Calculated properties

Compound  Symmetry  Case  Functional  Result
Nb4ZrFe5  P4/mmm  at 6 GPa  N12  average DOS within approximately ±0.2 eV of the Fermi level 0.923 states/eV per atom; spin polarisation in the vicinity of the Fermi level 65.12 %; maximum spin magnetic moment on a single atom 1.080 Bohr magnetons
CoCu2Al4  C2/m  +2% biaxial strain in the (001) plane  LDA  average DOS within approximately ±0.2 eV of the Fermi level 0.527 states/eV per atom
HfFe2Al  Fm-3m  +2% uniaxial strain along [110], other dimensions held  HISS  average DOS within approximately ±0.2 eV of the Fermi level 0.360 states/eV per atom; spin polarisation in the vicinity of the Fermi level -99.11 %; maximum spin magnetic moment on a single atom 0.700 Bohr magnetons
Ti5Mg3  Cmmm  -  LDA  average DOS within approximately ±0.2 eV of the Fermi level 1.449 states/eV per atom